Simulation summary

- perovskite BaTiO$_3$/CaTiO$_3$ (001) superlattice, 1 and 1 cation planes in turn, stress-free, space group Pmm2, pseudocubic axes a ≤ b: PBEsol on r2SCAN+rVV10 geometries (remark: not checked against measurements) mean Born effective charge of Ba along a 2.75 e, mean Born effective charge of Ba along b 2.89 e, mean Born effective charge of Ba along c 2.68 e, mean Born effective charge of Ca along a 2.53 e, mean Born effective charge of Ca along b 2.58 e, mean Born effective charge of Ca along c 2.56 e